PtCu₃(100) slab in P2/m, no. 10, 12.6 Å film by DFT (LDA) -> electron work function 5.3 eV
Zn₂PBr, Se atom occupying a P lattice site in a sheet, 25% Se by rev-vdW-DF2 (remark: doubtful) -> electron work function 3.0 eV
CrVP2 in Imm2, (010) surface, 6.3 Å film by DFT-PBE -> electron work function 4.8 eV
Hf2TiC3 in I4/mmm, (110) surface, 9.1 Å film by DFT (r2SCAN) -> electron work function 4.1 eV
Bi₂Sb₂SeTe₅, Ge atom occupying a Sb lattice site in a sheet, 1 in 4 by r²SCAN+rVV10 -> electron work function 5.3 eV
MoRu in P-6m2, (11-20) surface, 8.2 Å film by DFT-PBE -> electron work function 4.2 eV
AgCuIn4 in I422, (100) surface, 13.5 Å film by DFT-PBE -> electron work function 3.8 eV
TiNbRu₂(110) slab in Fm3̄m, no. 225, 6.6 Å film by DFT-PBE -> electron work function 4.5 eV
Mn₂NiSi(100) slab in I4̄m2, no. 119, 5.4 Å film by DFT-PBEsol -> electron work function 4.6 eV
ZrMoSe₂Te₂ in Pm, no. 6, nanosheet, 2 layers by DFT (LDA) -> electron work function 5.1 eV
beta-LiPb in Pm-3m, (110) surface, 12.6 Å film by DFT-PBEsol -> electron work function 3.8 eV
L10 FeNi(110) slab in P4/mmm, no. 123, 5.2 Å film by DFT-PBE -> electron work function 4.6 eV